Nb₄CP₃ (P3m1, No. 156), S dopant on a P site (site 3 of 6), 16.7% S; PBE; density of states within about 0.4 eV of the Fermi level: 0.505 states/eV per atom
ordered Zr₀.₅Ti₀.₅Si₂ (Amm2, No. 38), neutral Zr vacancy, 30-atom cell; r²SCAN; density of states within about 0.4 eV of the Fermi level: 0.256 states/eV per atom
ordered Zn₀.₂₅Cd₀.₇₅O (Pm3̄m, No. 221); PBEsol; density of states within about 0.4 eV of the Fermi level: 0.048 states/eV per atom
PtNi3Al4 (R3), Ga substituting for Al (next to 6 Al, 6 Ni and 1 Pt), 6.25% Ga; PW91 (remark: doubtful); density of states within about 0.4 eV of the Fermi level: 0.260 states/eV per atom
Mo3CrN4 (P-6m2); r²SCAN (remark: doubtful); density of states within about 0.4 eV of the Fermi level: 0.529 states/eV per atom
C15 CaPd₂ (Fd3̄m, No. 227); LAK; density of states within about 0.4 eV of the Fermi level: 0.464 states/eV per atom
CSi₇ (R3, No. 146), As dopant on a Si site (site 2 of 3), 1 in 28; PBEsol; density of states within about 0.4 eV of the Fermi level: 0.216 states/eV per atom
TaNbC2 (R-3m), neutral H interstitial, 28-atom cell; r²SCAN; density of states within about 0.4 eV of the Fermi level: 0.297 states/eV per atom